Simulation summary

Ag<sub>2</sub>HgSnS<sub>2</sub>Se<sub>2</sub> in Fmm2, orthorhombic
functional: HSE06
formation energy: -0.33 eV per atom